First-principles data

- Co3Pt2Cu3 [P-4m2], uniaxially strained by +0.75% along [001]: BLYP density of states within about 0.2 eV of the Fermi energy 1.075 states/eV per atom, spin polarization near the Fermi level -66.26 %, largest single-site spin moment (m_max) 1.736 μB
- NiSb [F-43m]: PBEsol density of states within about 0.2 eV of the Fermi energy 0.842 states/eV per atom, Fermi velocity averaged over the Fermi surface 6.730 10⁵ m/s, relative energy vs. the P63/mmc polymorph 594.8 meV/atom
- SnPtCo2O4 [C2/m], (001) plane strained biaxially by +1.6%: PBEsol density of states within about 0.2 eV of the Fermi energy 0.257 states/eV per atom, mean biaxial stress (tension positive) 5.682 GPa
- Ba2ZrRuO6 [Fm-3m], cell parameters taken from Ba2TiRuO6: r²SCAN density of states within about 0.2 eV of the Fermi energy 0.224 states/eV per atom, spin polarization near the Fermi level -100 %, largest single-site spin moment (m_max) 1.098 μB